Calculations on CsSbTe2 [R-3m, rhombohedral] with PET-OMAD-S+D3(BJ) (machine-learned potential) yield an elastic stiffness c44 of 23.75 GPa, a Poisson's ratio (Hill) of 0.290, a polycrystalline longitudinal elastic wave velocity vl of 3.008 km s⁻¹, a polycrystalline shear wave velocity of 1.635 km s⁻¹ and a Debye temperature ΘD from the average sound velocity of 164.3 K.

With PET-OMat-S (machine-learned potential), we obtain for WNi6Sn [P4/mmm] an elastic stiffness c44 of 88.51 GPa, a Poisson's ratio (Hill) of 0.333, a polycrystalline longitudinal elastic wave velocity vl of 5.102 km s⁻¹, a polycrystalline shear wave velocity of 2.556 km s⁻¹ and a Debye temperature ΘD from the average sound velocity of 368.1 K.